First-principles data

| Crystal | Symmetry | System | Theory | Remark | Electron affinity [eV] |
|---|---|---|---|---|---|
| (100)-oriented SrTe2 surface | I4/mcm | 6.9 Å slab | r2SCAN+SOC | - | 3.8 |
| (100)-oriented CsO3 surface | P2_1/c | 11.6 Å slab | HSE06 | - | 3.7 |
| (001)-oriented CsAuSe3 surface | C2/c | 10.6 Å slab | HSE06 | - | 3.0 |
| (010)-oriented AuSn4Sb3 surface | Pmn2_1 | 8.0 Å slab | r2SCAN+SOC | - | 4.3 |
| Ga2TeSe | C2/m | 2D slab, 2L | LDA | - | 4.4 |
| (010)-oriented HgZn2Te3 surface | Cc | 6.6 Å slab | PBEsol | - | 3.7 |
| PbSbO2I | - | thin (110)-oriented layer, approximately 11 Å thick, indexed in the unit cell of the ordered structure | r2SCAN | - | 3.4 |
| (11-20)-oriented MgCdZnSe3 surface | P3m1 | 10.4 Å slab | HISS | - | 3.6 |
| Bi3Sb3S2Te7 | P1 | 2D slab, layer count 1 | optB86b-vdW | doubtful | 4.4 |
| KTlCdSnTe4 | I222 | (001) surface, 12.7 Å film | HSE06 | - | 4.0 |
| (11-20)-oriented Cs2SiH6 surface | P-3m1 | 5.7 Å slab | HISS+SOC | - | 1.4 |
| PbO2 | - | thin (110)-oriented layer, roughly 9 angstroms thick | optB88-vdW | - | 6.7 |
| Mg2MnI6 | - | 2D slab | r2SCAN | - | 3.5 |
| Ba2Zr3O8 | C2/m | (110) surface, 17.2 Å film | r2SCAN+rVV10 | - | 1.1 |
| NaCN4H3O | Pmma | 2D slab, layer count 1 | r2SCAN+D3(BJ) | - | 1.2 |
| (110)-oriented Ca2Ge3O8 surface | C2/m | 15.4 Å slab | r2SCAN | - | 3.3 |
| (010)-oriented Mg2HgS3 surface | Fdd2 | 18.2 Å slab | r2SCAN | - | 4.1 |
| (100)-oriented ScGeTaO6 surface | P4_2nm | 9.3 Å slab | rVV10 | - | 5.2 |
| KGeF3 | P21/m | (100) surface, 13.5 Å film | HSE06 | - | 1.0 |
| TeSe2 | R-3m | 2D slab, 2L | HSE06+D3 | doubtful: the reference from which the result counts may be unsound | 5.1 |
| (101)-oriented alpha-cristobalite GeO2 surface | - | 12.3 Å slab | PBEsol | - | 5.3 |
| (010)-oriented Sr3Cd2P4 surface | C2/m | 8.6 Å slab | PBEsol | - | 3.0 |
| Mg2C3 | Pnnm | (001) surface, 5.6 Å film | LDA | - | 3.0 |
| Sc2Sb2Se3Te3 | - | 2D slab | r2SCAN | doubtful | 4.1 |
| (010)-oriented HgZnS2 surface | Pmc2_1 | 6.9 Å slab | HSE06 | - | 4.0 |
| AlBP2 | Pmn21 | (100) surface, 8.6 Å film | HISS | - | 3.6 |
| FeF2 | - | thin (001)-oriented layer, roughly 10 angstroms thick | HSE12s | not the ground state; doubtful: this k-mesh is coarse for a metal | 2.8 |
| (110)-oriented elpasolite Cs2NaFeCl6 surface | - | 7.3 Å slab | HISS | - | 4.1 |
| Ba4SbBr5 | C2/m | (010) surface, 7.4 Å film | r2SCAN | - | 2.1 |
| (11-20)-oriented BaSrBiAt surface | R3m | 7.5 Å slab | r2SCAN | - | 2.7 |
| Pb2CdS3 | Immm | (001) surface, 12.1 Å film | HSE06 | - | 3.0 |
| (100)-oriented BaGaAl surface | P4/nmm | 4.4 Å slab | N12-SX | - | 2.2 |